Simulation summary

At the transition-state theory on r²SCAN+rVV10 (no better than guessing on published processes) level, the initial uptake of bis(2,4-dimethylpentadienyl)ruthenium after the inhibitor acetylacetone (enol) (100 Pa; a full layer wherever it stays) on bare Ru(0001) versus amorphous Si3N4 with 4.3 NH2 and 4.3 NH per nm² (precursor at 10 Pa) (remark: this method missed its lab check on sticking probabilities; first steps on ideal surfaces, not a film's selectivity; one patch of a glass that a learned potential made; the slab has a lower form; this approach missed its lab check on selectivity; uptake on Ru(0001) may be too high) shows a base-10 logarithm of the uptake rate on Ru(0001) relative to Si3N4 at 150 °C of 2.9, a base-10 logarithm of the uptake rate on Ru(0001) relative to Si3N4 at 250 °C of 0.6 and a base-10 logarithm of the uptake rate on Ru(0001) relative to Si3N4 at 350 °C of -0.5.